DFT results

With DFT (PBE), we obtain for melilite-type CoBa2Si2O7 (non-spin-polarized) (remark: doubtful: it includes the strain energy of another functional's geometry) an energy relative to the ferromagnetic start of 1474 meV per Co atom.
With DFT (PBEsol), we obtain for SiGe (No. 156) a lattice constant a of 3.923 Å, a lattice constant c of 12.86 Å, a density of 3.905 g/cm³, a mean distance to the nearest neighbour of 2.385 Å, a shortest distance from Ge to its first shell of neighbours of 2.402 Å and a longest distance from Ge to its first shell of neighbours of 2.469 Å.
With AM05, we obtain for normal spinel magnesium orthostannate an energy relative to the Imma structure of 32.10 meV/atom.
Calculations on GaIn4P5 (No. 44) (under uniaxial strain of +1.5% in the [001] direction) with DFT (PBEsol) yield a calculated smallest direct gap of 0.623 eV. Measurements on unstrained Ga0.2In0.8P (alloy, F-43m) find a band gap of 1.54 eV (single crystal, 300 K, direct, absorption).